| Formula | Functional | B-H distance (reacting bond in the second reactant) [Å] | B-H Mayer bond order (reacting bond in the second reactant) | Hirshfeld charge on the B in the second reactant [e] |
|---|---|---|---|---|
| the gas-phase ligand exchange IrH3F3 + BH3 → IrH4F2 + BH2F | ωB97X-D3(BJ) | 1.20 | 0.98 | 0.18 |